DFT results

| Crystal | Symmetry | System | Method | Remark | Substitution energy [eV] |
|---|---|---|---|---|---|
| orthorhombic GeSiTi | #22 | As substitutional on Si, 1 in every 12 substituted | r2SCAN+SOC | doubtful: it includes the strain energy of another functional's geometry | -0.17 |